Calculated properties

Within RPBE on rescaled rev-vdW-DF2 geometries, a single Pt impurity on a subsurface Ni site 1.7 Å deep in ferromagnetic Ni(100) (remark: the same calculation in rev-vdW-DF2 missed its lab check on pure metals) is found to have a substitution energy of Pt for Ni relative to solid Pt and ferromagnetic bulk Ni of -0.18 eV and a ΔE_seg (this site minus the equivalent site at 5.2 Å depth) of 0.04 eV.

Within rev-vdW-DF2, MeCp-precovered Rh(111) (1.9 ligands/nm²) with adsorbed NO (1.57 nm² surface supercell) is found to have a net Bader charge of the adsorbate of -0.61 e, a ΔWF on adsorption of 0.19 eV and a harmonic ν_max of the adsorbate of 1395 1/cm.

A Cl atom (in Cl3Si; bonded to Si, and to Hf of the surface; Cl-Si 2.22 Å, Cl-surface Hf 2.67 Å) of the adsorbed product of the step SiCl3* → SiCl2* + Cl* (earlier: Si2Cl6 dissociates at its bond to SiCl3; SiCl3 = trichlorosilyl) on bare monoclinic HfO2(-111) (coverage 0.76 per nm²) was studied in r2SCAN+rVV10 (remark: the product may have lower forms), where its height z (z = 0 at the top heavy atom of the adsorbate-free surface) equals 1.3 Å.

Within ωB97X-D3(BJ), gaseous CrCp(CO)2(NO)⁺ (doublet, cation of: dicarbonyl(cyclopentadienyl)(nitrosyl)chromium) is found to have a shortest centre–ligand Cr–C bond distance of 2.023 Å, a longest center-to-ligand Cr–C distance of 2.207 Å, a Cr–N distance of 1.713 Å, a θ(C–Cr–C) of 95 °, a ∠(C–Cr–Cp_cent) of 121 ° and a smallest angle between Cr–C and Cr–N bonds at the same Cr atom of 94 °.

An O atom (neighbours Ga at 1.83 Å (which has 4 O), In at 2.07 Å (6 O), In at 2.21 Å (6 O)) in amorphous In-Ga-Zn oxide (In:Ga:Zn = 2:3:1) (defect-free, quenched sample 3, 1 eV broadening, energy scale calibrated to ZnO's measured peak) was studied in LAK with a full core hole on r2SCAN geometries (remark: not checked against measurements; a learned potential made the glass), where its peak absorption cross section at the oxygen K edge (1st peak out of 3) equals 0.77 Mb, its absolute height of the 2nd of 3 peaks in the oxygen K-edge absorption spectrum equals 1.12 Mb and its photoabsorption cross-section σ at the 3rd of 3 O K-edge peaks equals 0.35 Mb.

Al on Hf's site near the interface of monoclinic HfO2(001) on amorphous SiO2 (0.6 Å into the monoclinic HfO2 from interface 2, at a site bonded to 7 O) was studied in TASK (remark: one site in one model; one charge is only metastable; involves a charge at which the stack's own anions bond to each other; the same calculation in HSE06 missed its lab check), where its defect level (+1/0) measured from the valence band edge of monoclinic HfO2 equals -0.04 eV.

A Ga atom (bonded to 4 O at 1.80 to 1.92 Å) in amorphous oxide of In and Ga in the atomic ratio 1:2 (non-defective cell, melt-quench realization 4) was studied in r2SCAN with semicore states (remark: such values missed their lab check; a learned potential made the glass), where its C_Q(⁷¹Ga) equals -33.5 MHz.

Within HSE06-D3(BJ)//r2SCAN+rVV10, the reaction Zn-O-H* + SiH(NMe2)3 → Zn-O-SiH(NMe2)2* + HNMe2 (next cycle's ligand exchange; following O-H* + ZnMe2 → O-ZnMe* + CH4 and then O-ZnMe* + H2O → O-Zn(OH)* + CH4; the grafted Zn is bonded to one O and one OH of the surface) on hydroxylated α-cristobalite SiO2(101) (single silanols, 4.9 OH/nm²) (1.63 nm² surface cell) (remark: the reference surface relaxed to a lower form) is found to have a post-reaction slab LUMO (vs. vacuum, any volatile product removed) of -1.01 eV.

Within r2SCAN+rVV10, a wurtzite Al0.67Sc0.33N(0001) thin-film capacitor with its top and bottom Mo(110) electrodes shorted together (8 cation planes thick, ordered alloy with zigzag chains of the rarer cation, bcc Mo strained to fit the film, single domain, with 1/3 O added for each outermost cation at its top interface, polarized toward the top interface) (remark: not checked against measurements; an interface reacted) is found to have an out-of-plane electric field in the film (negative when opposite to the polarization) of 1.6 MV/cm.

Within rev-vdW-DF2, Al(CH3CH(CH2)CH3)(dmap) adsorbed on Al-terminated Ni2Al3(10-11) (dmap: 1-dimethylamino-2-propoxide) is found to have a shortest adsorbate-surface Al-Al bond length of 2.55 Å, a d_min(O–Al), adsorbate O to surface Al of 1.92 Å, a length of the Al–C bond in the adsorbed state of 2.00 Å, a maximum C-C bond length within the adsorbate of 1.54 Å, a length of the Al–O bond in the adsorbed state of 1.89 Å and a length of the C–O bond in the adsorbed state of 1.45 Å.

A surface Pt atom (bonded to 9 Pt, and to Hf of the adsorbate; 0.1 Å above the adsorbate-free surface's top heavy atom; one of 2 alike) beside the adsorbed product of the step Hf(NMe2)4 → Hf(NMe2)3* + NMe2* on adsorbate-free Pt(111) (surface concentration Γ = 0.94 nm⁻²) was studied in RPBE ΔSCF on r2SCAN+rVV10 geometries (remark: its lab check passed, but had no case like this; the program warned about the relaxation's electronic state; the product may have lower forms), where its Pt 4f7/2 BE (vs. EF, one-point calibration to experiment) equals 70.96 eV and its Pt 4f7/2 core-level shift with respect to the substrate line equals -0.11 eV.

Within LAK on r2SCAN geometries, an In atom (bonded to 6 O; 3.99 Å from the defect) at an O vacancy holding one H (charge +1; as H on metal; the missing O was bonded to 3 In; nearest metals In at 2.1 Å, In at 2.2 Å, In at 2.5 Å, Zn at 3.1 Å and Zn at 3.1 Å) in amorphous In-Zn oxide (In:Zn = 2:1) (remark: such values missed their lab check, which had only other elements; a learned potential made the glass) is found to have a C_Q(¹¹⁵In) of -239 MHz.

Within binary-encounter-Bethe (BEB) theory on G0W0 levels//ωB97X-D3(BJ), gaseous CFI (name: fluoroiodomethylene) (remark: not checked against measurements) is found to have an electron energy at the ionization cross section maximum of 69 eV.

Within HSE06, Hg substituting for Si in beta-silicon nitride (P6_3/m) (charge 0, spin 1, about Cs symmetry, nucleus: N with 3 Si at 1.72 to 1.73 Å, 4.79 Å from the atom with the most spin, mean of 2 alike) is found to have a site-projected net spin of p character (PAW sphere) of 0.043 electrons.

An interstitial Mo atom in wurtzite gallium nitride (charge +3, spin 3/2, about Cs symmetry, nucleus: Ga with 4 N at 1.91 to 2.02 Å, 2.81 Å from the atom with the most spin) was studied in PBEsol on HSE06 geometries (remark: the sign means little, as η is near 1), where its ⁶⁹Ga quadrupolar coupling constant CQ equals 26.0 MHz.

the reaction HCHO* → CH2* + O* on Ir(111) precovered with 1.9 (EtCp) per nm² (1.61 nm² cell) was studied in harmonic transition-state theory on RPBE//rev-vdW-DF2, where its 200 °C forward rate constant, log10(k/s⁻¹) equals 1.2, its 300 °C forward rate constant, log10(k/s⁻¹) equals 3.3 and its 400 °C forward rate constant, log10(k/s⁻¹) equals 4.8.